Computed values

When the (210) Cs4Te3S3 surface in P21/m, monoclinic is calculated with r2SCAN+rVV10, the surface energy is 0.27 J/m².
When α-titanium nitride bromide in Pmmn, orthorhombic (temperature: 300, bands: hse06, carriers: electrons, doping: 19) is calculated with strained cells' stresses (r2SCAN+rVV10), the longitudinal modulus used as AMSET input is 96 GPa.
We ran r2SCAN+rVV10 on Mg4Se3S in R3m and found that its theoretical Eg is 2.91 eV.
We ran r2SCAN+U on the (001) tetragonal tungsten trioxide surface in P4/ncc, tetragonal (remark: may be polar) and found that its surface energy is 2.60 J/m².
We ran DFT (r2SCAN) on In3O in P-3m1 (spin-orbit: if heavy) and found that its logarithmic average phonon frequency ω_log in r2SCAN, including any spin-orbit correction is 6.3 meV, its clean-limit London penetration depth (r2SCAN, with any spin-orbit correction) is 45 nm, its intrinsic coherence length ξ0 (r²SCAN, SOC-corrected where applicable) is 89 nm, its relative width of the superconducting gap distribution on the Fermi surface in r2SCAN, with any spin-orbit coupling correction is 32 % and its λ⟨ω²⟩ (r2SCAN, with any SOC correction) is 114 meV².
When Fe3Ge4Sb3 in Im-3m, cubic is calculated with DFT (r2SCAN), the calculated density is 8.24 g/cc, the energy relative to the most stable decomposition products is 253 meV per atom and the cohesive energy Ec is 3.49 eV atom⁻¹.
We ran HSE06+D3 on In2Al3BiSb4 in R3m, rhombohedral and found that its theoretical Eg^dir is 1.09 eV, its calculated density is 5.45 g/cc and its energy relative to the most stable decomposition products is 46 meV per atom.
When ZnO2 in Pa-3 is calculated with r2SCANh, of the electrons alone, at long wavelengths, the refractive index anisotropy (Δn) is 0.000 and the refractive index is 1.884.